Computed values

LDA predicts that t-HfO2 has a total (electronic + ionic) dielectric constant of 46.4. In the lab, HfO2 (phase not stated) shows a static permittivity of 21 (approximate value).
r2SCAN predicts that AuS2Y (space group C2/m) has a total (electronic + ionic) dielectric constant of 9.7.
PBEsol predicts that chalcopyrite AgAlSe2 (remark: doubtful) has a total (electronic + ionic) dielectric constant of 9.5.
PBEsol predicts that AgBiF4 (space group P4/mmm) (remark: doubtful: two programs disagree under PBEsol) has a total (electronic + ionic) dielectric constant of 26.3.
r2SCAN predicts that BaSnF6 (space group Fm-3m) (-0.8% biaxial strain in the (001) plane) has a total (electronic + ionic) dielectric constant of 4.5.
r2SCAN gives SrZnGa2O5 (space group C2) a total (electronic + ionic) dielectric constant of 14.9.
r2SCAN predicts that Mg4SiGeO8 (space group I-4) has a total (electronic + ionic) dielectric constant of 8.7.
PBEsol predicts that Cl2HK (space group I4/mcm) has a total (electronic + ionic) dielectric constant of 7.8.
PBEsol gives Ba2Nb2O7 (space group C2/m) a total (electronic + ionic) dielectric constant of 8.4.
r2SCAN gives CuInS4Si (space group I-4) (lattice parameters set to CuInSiSe4 values) a total (electronic + ionic) dielectric constant of 10.1.
r2SCAN predicts that CsF6ScZn (space group P312) has a total (electronic + ionic) dielectric constant of 5.8.
PBEsol gives ordered Sc0.25In0.5Al0.25N (space group R-3m) a total (electronic + ionic) dielectric constant of 38.1.